DFT results

r2SCAN+rVV10 run on trigonal BiPtTe [#156] finished: mean atomic volume = 26 Å^3/atom
r2SCAN meta-GGA run on LaPtZn3 [Cmcm], (101) surface, ending in Zn over LaPtZn finished: scalar surface stress ½ Tr f (positive if tensile) = 0.6 N/m